DFT results

Task: estimate the B3LYP-D4/C-PCM result for the intermediate in the aqueous oxidation of the Si-Si bond of SiH2(OH)-SiH2OH (a cluster model of silicon) by HO2⁻ (3 further explicit waters, etchant at 1 mol/L, multistep oxidation; at this point: adduct).
Answer: Si-Si distance (bond to the leaving group) 2.355 Å

Task: estimate the B3LYP-D4/C-PCM result for the second transition state in the aqueous oxidation of the Si-Si bond of Si(OH)F2-SiH3 (a cluster model of silicon) by HO2⁻ (3 further explicit waters, etchant at 1 mol/L, multistep oxidation; at this point: Si-O forms, Si-Si breaks, O-O breaks and H transfer).
Answer: Si-Si distance (bond to the leaving group) 2.465 Å and magnitude of the imaginary frequency 404 cm-1

Q: What does B3LYP-D4/C-PCM give for the first transition state in the aqueous oxidation of the Si-Si bond of SiH2(OH)-Si(OH)3 (a cluster model of silicon) by peracetic acid (3 further explicit waters, etchant at 1 mol/L, multistep oxidation; at this point: Si-O forms)?
A: The Si-Si distance (bond to the leaving group) is 2.348 Å and the magnitude of the imaginary frequency is 91 cm-1.

Q: What does ωB97X-D3(BJ) give for the gas-phase silylation Si(CH3)3(N(CH3)2) + SiH4 → CH3Si(CH3)2SiH3 + HN(CH3)2?
A: The Si-Si distance (new bond in the first product) is 2.33 Å, the Si-Si Mayer bond order (new bond in the first product) is 0.93, the Hirshfeld charge on the Si at the reaction site in the first product is 0.29 e, the H-N distance (new bond in the second product) is 1.01 Å and the H-N Mayer bond order (new bond in the second product) is 0.98.

Q: What does B3LYP-D4/C-PCM give for the second intermediate in the aqueous cleavage of the Si-Si bond of Si(SiH3)(OH)2-SiH3 (a cluster model of silicon) by F⁻ (3 further explicit waters, etchant at 1 mol/L, associative path; at this point: with the bond broken and a new group on the center)?
A: The Si-Si distance (bond to the leaving group) is 4.144 Å, the Si-F distance (new bond) is 1.628 Å and the angle between the new bond and the bond to the leaving group is 132 degrees.

Q: What does B3LYP-D4/C-PCM give for the third transition state in the aqueous cleavage of the Si-Si bond of Si(OH)-Si at a corner of a ten-atom cage cut from silicon and capped with H, as on a (111) face (a cluster model of silicon) by HF2⁻ (3 further explicit waters, etchant at 1 mol/L, associative path; at this point: 2 H transfers)?
A: The Si-Si distance (bond to the leaving group) is 3.840 Å and the magnitude of the imaginary frequency is 894 cm-1.

Q: What does B3LYP-D4/C-PCM give for the third intermediate in the aqueous oxidation of the Si-Si bond of SiF3-SiH3 (a cluster model of silicon) by HO2⁻ (3 further explicit waters, etchant at 1 mol/L, multistep oxidation; at this point: adduct)?
A: The Si-Si distance (bond to the leaving group) is 2.385 Å.

Q: What does B3LYP-D4/C-PCM give for the third transition state in the aqueous cleavage of the Si-Si bond of SiH2-SiH2 in the ring SiH2(SiH2)5 (a cluster model of amorphous silicon) by OH⁻ (3 further explicit waters, etchant at 1 mol/L, associative path; at this point: H transfer)?
A: The Si-Si distance (bond to the leaving group) is 4.091 Å and the magnitude of the imaginary frequency is 972 cm-1.

Q: What does ωB97X-D3(BJ) give for the gas-phase silylation SiH(N(CH3)2)3 + SiH4 → CH3N(CH3)SiH(SiH3)N(CH3)CH3 + HN(CH3)2?
A: The Si-Si distance (new bond in the first product) is 2.34 Å, the Si-Si Mayer bond order (new bond in the first product) is 0.93, the Hirshfeld charge on the Si at the reaction site in the first product is 0.31 e, the H-N distance (new bond in the second product) is 1.01 Å and the H-N Mayer bond order (new bond in the second product) is 0.98.

Task: estimate the B3LYP-D4/C-PCM result for the second transition state in the aqueous cleavage of the Si-Si bond of Si(SiH3)2(OH)-SiH3 (a cluster model of silicon) by HF2⁻ (6 further explicit waters, etchant at 1 mol/L, associative path; at this point: Si-Si breaks and H transfer).
Answer: Si-Si distance (bond to the leaving group) 3.755 Å and magnitude of the imaginary frequency 36 cm-1

Q: What does B3LYP-D4/C-PCM give for the transition state in the aqueous oxidation of the Si-Si bond of Si(OH)3-SiH2BH3⁻ (a cluster model of boron-doped silicon) by peracetic acid (3 further explicit waters, etchant at 1 mol/L, one-step oxidation; at this point: 2 Si-O bonds form, Si-Si breaks, O-O breaks and 2 H transfers)?
A: The Si-Si distance (bond to the leaving group) is 2.415 Å, the magnitude of the imaginary frequency is 539 cm-1, the Si-O distance (forming bond) is 2.174 Å and the angle between the forming bond and the bond to the leaving group is 75 degrees.

Task: estimate the B3LYP-D4/C-PCM result for the second transition state in the aqueous cleavage of the Si-Si bond of SiH-Si under the dimer of a nine-atom cage cut from Si(100) and capped with H (a cluster model of silicon) by F⁻ (3 further explicit waters, etchant at 1 mol/L, direct path with no adduct; at this point: H transfer).
Answer: Si-Si distance (bond to the leaving group) 4.478 Å and magnitude of the imaginary frequency 1590 cm-1

Q: What does B3LYP-D4/C-PCM give for the fourth transition state in the aqueous cleavage of the Si-Si bond of SiH2(SiH3)-SiH3 (a cluster model of silicon) by F⁻ (1 further explicit water, etchant at 1 mol/L, associative path; at this point: H transfer)?
A: The Si-Si distance (bond to the leaving group) is 4.357 Å and the magnitude of the imaginary frequency is 821 cm-1.

Q: What does B3LYP-D4/C-PCM give for the second transition state in the aqueous oxidation of the Si-Si bond of Si(OH)2-Si on an edge of a ten-atom cage cut from silicon and capped with H, as on a (100) face (a cluster model of silicon) by H2O2 (3 further explicit waters, etchant at 1 mol/L, multistep oxidation; at this point: Si-O forms, Si-Si breaks, O-O breaks and 2 H transfers)?
A: The Si-Si distance (bond to the leaving group) is 2.512 Å and the magnitude of the imaginary frequency is 198 cm-1.

Task: estimate the B3LYP-D4/C-PCM result for the second intermediate in the aqueous cleavage of the Si-Si bond of SiH(OH)-SiH2 in the ring SiH(OH)(SiH2)3 (a cluster model of amorphous silicon) by HF2⁻ (3 further explicit waters, etchant at 1 mol/L, associative path; at this point: with the bond broken and a new group on the center).
Answer: Si-Si distance (bond to the leaving group) 4.170 Å, Si-F distance (new bond) 1.643 Å and angle between the new bond and the bond to the leaving group 154 degrees

Task: estimate the B3LYP-D4/C-PCM result for the fourth transition state in the aqueous cleavage of the Si-Si bond of SiH3-SiH3 (a cluster model of silicon) by HF2⁻ (3 further explicit waters, etchant at 1 mol/L, associative path; at this point: 2 H transfers).
Answer: Si-Si distance (bond to the leaving group) 4.745 Å and magnitude of the imaginary frequency 760 cm-1

Task: estimate the B3LYP-D4/C-PCM result for the first transition state in the aqueous cleavage of the Si-Si bond of SiH2-Si on an edge of a ten-atom cage cut from silicon and capped with H, as on a (100) face (a cluster model of silicon) by F⁻ (3 further explicit waters, etchant at 1 mol/L, direct path with no adduct; at this point: Si-F forms and Si-Si breaks).
Answer: Si-Si distance (bond to the leaving group) 3.101 Å, magnitude of the imaginary frequency 43 cm-1, Si-F distance (forming bond) 1.672 Å and angle between the forming bond and the bond to the leaving group 77 degrees

Task: estimate the B3LYP-D4/C-PCM result for the third transition state in the aqueous cleavage of the Si-Si bond of Si(OSiH3)(SiH3)2-SiH3 (a cluster model of silicon under its native oxide) by F⁻ (3 further explicit waters, etchant at 1 mol/L, associative path; at this point: 2 H transfers).
Answer: Si-Si distance (bond to the leaving group) 4.104 Å and magnitude of the imaginary frequency 1499 cm-1

Task: estimate the B3LYP-D4/C-PCM result for the second transition state in the aqueous oxidation of the Si-Si bond of SiH2(SiH3)-SiH3 (a cluster model of silicon) by H2O2 with NH3 (3 further explicit waters, etchant at 1 mol/L, its parts already together, multistep oxidation; at this point: Si-O forms, Si-Si breaks and O-O breaks).
Answer: Si-Si distance (bond to the leaving group) 2.460 Å and magnitude of the imaginary frequency 456 cm-1

Q: What does B3LYP-D4/C-PCM give for the fourth transition state in the aqueous cleavage of the Si-Si bond of SiH2(OH)-SiF3 (a cluster model of silicon) by F⁻ (3 further explicit waters, etchant at 1 mol/L, associative path; at this point: Si-O forms and H transfer)?
A: The Si-Si distance (bond to the leaving group) is 4.139 Å and the magnitude of the imaginary frequency is 1132 cm-1.

Task: estimate the B3LYP-D4/C-PCM result for the first transition state in the aqueous oxidation of the Si-Si bond of SiH2(OH)-Si(SiH3)3 (a cluster model of silicon) by peracetic acid (3 further explicit waters, etchant at 1 mol/L, multistep oxidation; at this point: Si-O forms and H transfer).
Answer: Si-Si distance (bond to the leaving group) 2.354 Å, magnitude of the imaginary frequency 328 cm-1, Si-O distance (forming bond) 2.214 Å and angle between the forming bond and the bond to the leaving group 82 degrees

Task: estimate the B3LYP-D4/C-PCM result for the first transition state in the aqueous cleavage of the Si-Si bond of Si(SiH3)2(OH)-SiH3 (a cluster model of silicon) by HF2⁻ (1 further explicit water, etchant at 1 mol/L, associative path; at this point: Si-F forms).
Answer: Si-Si distance (bond to the leaving group) 2.347 Å, magnitude of the imaginary frequency 113 cm-1, Si-F distance (forming bond) 2.121 Å and angle between the forming bond and the bond to the leaving group 88 degrees

Q: What does B3LYP-D4/C-PCM give for the intermediate in the aqueous cleavage of the Si-Si bond of SiHF-Si on an edge of a ten-atom cage cut from silicon and capped with H, as on a (100) face (a cluster model of silicon) by HF2⁻ (3 further explicit waters, etchant at 1 mol/L, associative path; at this point: adduct)?
A: The Si-Si distance (bond to the leaving group) is 2.356 Å.

Q: What does B3LYP-D4/C-PCM give for the first transition state in the aqueous oxidation of the Si-Si bond of Si(OSiH3)(SiH3)2-SiH3 (a cluster model of silicon under its native oxide) by HO2⁻ (3 further explicit waters, etchant at 1 mol/L, multistep oxidation; at this point: Si-O forms)?
A: The Si-Si distance (bond to the leaving group) is 2.338 Å and the magnitude of the imaginary frequency is 69 cm-1.

Task: estimate the B3LYP-D4/C-PCM result for the second transition state in the aqueous cleavage of the Si-Si bond of SiH2(OH)-Si(GeH3)3 (a cluster model of SiGe) by HF (3 further explicit waters, etchant at 1 mol/L, associative path; at this point: Si-Si breaks).
Answer: Si-Si distance (bond to the leaving group) 3.321 Å and magnitude of the imaginary frequency 49 cm-1

Task: estimate the B3LYP-D4/C-PCM result for the first intermediate in the aqueous oxidation of the Si-Si bond of Si(GeH3)(SiH3)(OH)-SiH3 (a cluster model of SiGe) by peracetic acid (3 further explicit waters, etchant at 1 mol/L, multistep oxidation; at this point: adduct).
Answer: Si-Si distance (bond to the leaving group) 2.360 Å

Q: What does B3LYP-D4/C-PCM give for the third transition state in the aqueous cleavage of the Si-Si bond of Si(OH)-Si at a corner of a ten-atom cage cut from silicon and capped with H, as on a (111) face (a cluster model of silicon) by F⁻ (3 further explicit waters, etchant at 1 mol/L, associative path; at this point: H transfer)?
A: The Si-Si distance (bond to the leaving group) is 4.114 Å and the magnitude of the imaginary frequency is 626 cm-1.

Q: What does B3LYP-D4/C-PCM give for the first intermediate in the aqueous cleavage of the Si-Si bond of SiH2(OH)-SiF3 (a cluster model of silicon) by HF2⁻ (3 further explicit waters, etchant at 1 mol/L, associative path; at this point: adduct)?
A: The Si-Si distance (bond to the leaving group) is 2.480 Å, the Si-F distance (new bond) is 1.765 Å and the angle between the new bond and the bond to the leaving group is 178 degrees.

Task: estimate the B3LYP-D4/C-PCM result for the second transition state in the aqueous oxidation of the Si-Si bond of SiF-Si under the dimer of a nine-atom cage cut from Si(100) and capped with H (a cluster model of silicon) by HO2⁻ (3 further explicit waters, etchant at 1 mol/L, multistep oxidation; at this point: Si-O forms, Si-Si breaks and O-O breaks).
Answer: Si-Si distance (bond to the leaving group) 2.503 Å and magnitude of the imaginary frequency 390 cm-1

Task: estimate the B3LYP-D4/C-PCM result for the third transition state in the aqueous cleavage of the Si-Si bond of Si(SiH3)(OH)2-SiH3 (a cluster model of silicon) by water (helped by ethylenediamine) (3 further explicit waters, etchant at 1 mol/L, associative path; at this point: H transfer).
Answer: Si-Si distance (bond to the leaving group) 4.128 Å and magnitude of the imaginary frequency 554 cm-1

Q: What does B3LYP-D4/C-PCM give for the first transition state in the aqueous oxidation of the Si-Si bond of SiH2(OH)-SiH2OH (a cluster model of silicon) by HO2⁻ (3 further explicit waters, etchant at 1 mol/L, multistep oxidation; at this point: Si-O forms)?
A: The Si-Si distance (bond to the leaving group) is 2.347 Å, the magnitude of the imaginary frequency is 64 cm-1, the Si-O distance (forming bond) is 2.389 Å and the angle between the forming bond and the bond to the leaving group is 81 degrees.

Q: What does B3LYP-D4/C-PCM give for the intermediate in the aqueous cleavage of the Si-Si bond of Si(SiH3)(OH)F-SiH3 (a cluster model of silicon) by water (3 further explicit waters, in pure water, associative path; at this point: adduct)?
A: The Si-Si distance (bond to the leaving group) is 2.356 Å.